Simulation summary

C8H32B6CrO2 (space group P21/c), at 6 GPa by HSE (remark: not the ground state; doubtful: the run may have ended in a false, metastable or unconverged electronic or spin state) → electron band mass 7.88 m₀
CrOs3Al2 (space group Cmmm) by GGA-PBEsol → DOS within ~0.2 eV of EF 0.804 states/eV per atom, degree of spin polarisation around EF 40.82 %, maximum site-projected spin moment 0.847 μ_B, magnetocrystalline anisotropy energy (positive for an easy axis) 0.007 meV atom⁻¹, magnetocrystalline anisotropy energy per unit volume (positive values favor an easy axis) 0.087 MJ/m³, orbital moment of the most magnetic element 0.035 μ_B
TlCdCrBr6 (space group P312, #149), lattice parameters set to TlCdCrCl6 values by rSCAN → magnetization M 0.3 Bohr magnetons per atom
YZrPt6 (space group P4/mmm, #123) by MACE-MPA-0 (machine-learned potential) (remark: without LO-TO splitting) → highest Γ-point phonon frequency 205 cm^-1
Cs2AgBiBr6 (space group Fm-3m) by GGA-PBEsol → computed band gap 1.1 eV [observed: band gap = 2.19 eV (elpasolite (double perovskite), powder, indirect)]
Cd2SnZnO4 (space group P2/m, #10), at 16 gigapascals by r²SCAN → V/N 12 Å3/atom
Sr3Fe2O4F2 (space group I4/mmm, #139) by HSEsol → maximum site-projected spin moment 3.682 μ_B
MnFe4Pt3Ni4 (space group Pmmm) by MACE-MPA-0 (machine-learned potential) → ΔHf -0.2 eV atom⁻¹